DFT results

With HSE06, we obtain for CsSbCl6 in R-3 a ΔH<sub>f</sub> of -1.17 eV/atom.

With PBEsol+SOC, we obtain for Cd<sub>3</sub>Nd in Fm-3m (remark: not the ground state) an electronic density of states near the Fermi level (within about 0.4 eV) of 1.646 states/eV per atom, a largest atomic spin magnetic moment of 3.101 μ_B and a magnitude of the largest atomic orbital magnetic moment of 2.465 μ_B.

Calculations on ordered Ta<sub>0.5</sub>Nb<sub>0.5</sub>Ni<sub>3</sub> in Cmmm with PBEsol yield a K<sub>0</sub> of 240 GPa.

Calculations on ordered Sc<sub>0.5</sub>In<sub>0.5</sub>N in R-3m (pressure: 10 GPa) with DSH yield a calculated direct gap E<sub>g</sub>,dir of 4.069 eV.